First-principles data

* indium oxide (In2O3) (space group Cmc21): r2SCAN+rVV10 conduction-band effective mass 0.29 m_e; vs experimental value: In2O3 (Ia-3): electron mass 0.3 m_e (crystalline)
* Al4PAsSb2 (space group Cm), +3% uniaxial strain along [001]: DFT-HSE06 conduction-band effective mass 0.32 m_e
* Mg2SnZnO4 (space group P2/m), at 16 gigapascals: SCAN (remark: doubtful: the gap is so narrow that the bands may be inverted) conduction-band effective mass 0.39 m_e
* brookite titanium dioxide (space group Pbca), [001], [100] shear strain component = +3.6%: optPBE-vdW conduction-band effective mass 1.37 m_e; vs experimental value: unstrained TiO2 (anatase, I41/amd): electron mass 1 m_e (single crystal)
* α-AgGaO2 (space group R-3m): MVS conduction-band effective mass 0.37 m_e
* Ga2S2Te (space group I41md): DFT-PBEsol conduction-band effective mass 0.37 m_e
* InScZnO4 (space group R3m), +2% (0001) biaxial strain, out-of-plane dimension fixed: revTPSS conduction-band effective mass 0.24 m_e
* Lu2Ge2O5 (space group P-3m1): DFT-PBEsol conduction-band effective mass 0.33 m_e
* C2Cl3N (space group Cmc21), at 3 GPa: rVV10 conduction-band effective mass 1.26 m_e
* Li5HF4 (space group R-3m), (0001) plane strained biaxially by +1.5%: DFT-HSE06 conduction-band effective mass 0.71 m_e
* In7GaSe4S4 (space group P3m1), at 0.5 gigapascals: rev-vdW-DF2 conduction-band effective mass 0.10 m_e
* ZnInAlSeTe3 (space group P1): AK13 conduction-band effective mass 0.49 m_e
* Pb2CdS3 (space group Amm2): DFT-PBEsol (remark: doubtful) conduction-band effective mass 0.51 m_e
* Cs2PdTe2 (space group Immm): DFT-PBEsol conduction-band effective mass 0.61 m_e
* SrH2F4 (space group Fddd): DFT (LDA) conduction-band effective mass 0.55 m_e
* Ag2TlNbO4 (space group I-42m): DFT-r2SCAN (remark: doubtful: it relaxed to a cell whose proportions differ from the given one's by over 8%) conduction-band effective mass 0.66 m_e
* Zr3TiO8 (space group I-42m), (001) plane strained biaxially by +0.8%: DFT-PBEsol (remark: doubtful) conduction-band effective mass 2.64 m_e
* BaCuNiF6 (space group C2): DFT-PBEsol (remark: doubtful: the gap is so narrow that the bands may be inverted) conduction-band effective mass 8.94 m_e
* InGaAlAs3 (space group P3m1): SCAN conduction-band effective mass 0.04 m_e
* InSbF6 (space group C2/m), -3% uniaxial strain along [100]: DFT (LDA) conduction-band effective mass 0.54 m_e
* Pb3STeSe (space group C2/m), +2.4% (100) biaxial strain, out-of-plane dimension fixed: DFT-PBEsol conduction-band effective mass 0.13 m_e
* enargite-type copper selenophosphate, -3% (001) biaxial strain, out-of-plane dimension fixed: DFT-PBEsol (remark: doubtful: the gap is so narrow that the bands may be inverted) conduction-band effective mass 0.06 m_e
* Cs2K3AuO2Te (space group P-4m2): HISS conduction-band effective mass 1.02 m_e
* In3Al2P5 (space group R3m): WC conduction-band effective mass 0.11 m_e
* potassium oxide (K2O) (space group R-3m): r2SCAN+D3(BJ) conduction-band effective mass 0.44 m_e
* Na3TeF (space group Pm-3m), +1.5% (001) biaxial strain, out-of-plane dimension fixed: DFT-r2SCAN conduction-band effective mass 0.26 m_e
* Ag3TaSSe3 (space group R3m), +2% biaxial strain in the (11-20) plane: DFT-HSE06 conduction-band effective mass 0.51 m_e
* Sr2HfPtO6 (space group C2/m), at 20 gigapascals: SOGGA conduction-band effective mass 0.47 m_e
* wurtzite CdS (space group P63mc), +2% biaxial strain in the (10-10) plane: DFT-PBEsol conduction-band effective mass 0.11 m_e; vs experimental value: unstrained CdS (wurtzite, P63mc): electron mass 0.21 m_e (300 K)
* LuHf2NbO8 (space group I-4m2): mBJ conduction-band effective mass 1.42 m_e
* Rb2PbS2 (space group Ibam): DFT-r2SCAN conduction-band effective mass 1.06 m_e
* Li4CuBr5 (space group R3m), +2% strain along the [11-20] axis, no transverse cell relaxation: DFT-r2SCAN conduction-band effective mass 0.38 m_e